First-principles data

When a neutral C vacancy (next to 6 Nb) in TiNbGaC (P-3m1) (32-atom cell, from the pure elements) is calculated with PET-OMat-S (machine-learned potential), the defect formation energy is 2.39 eV.

When neutral palladium on the germanium site in Pd2BaGe (P6_3/mmc) (relative to the pure elements, supercell of 32 atoms) is calculated with r2SCAN, the defect formation energy is 0.83 eV.

When a neutral zirconium interstitial in Ru12Zr2Si7 (P-6) (relative to the pure elements, supercell of 42 atoms) is calculated with PBEsol, the defect formation energy is 2.99 eV.

When a neutral O interstitial in SrScAgSeTe2 (Cmcm) (36-atom cell, from the pure elements) is calculated with HSE06 (remark: doubtful: it includes the strain energy of another functional's geometry), the defect formation energy is -1.63 eV.

We ran rVV10 on neutral nickel on the iridium site in NiIrCa (C2/m) (relative to the pure elements, supercell of 36 atoms) (remark: doubtful: it includes the strain energy of another functional's geometry) and found that its defect formation energy is 0.35 eV.

We ran PET-OMAD-S (machine-learned potential) on a neutral vacant phosphorus site (site 1 of 4) in Ga5InP6 (R3) (relative to the pure elements, supercell of 24 atoms) and found that its defect formation energy is 2.52 eV.

We ran rVV10 on a neutral As vacancy in TeAsI (C2/m) (36-atom cell, from the pure elements) and found that its defect formation energy is 1.39 eV.

When a neutral B interstitial in MgNi4Zn (F-43m) (24-atom cell, from the pure elements) is calculated with PBEsol, the defect formation energy is 0.75 eV.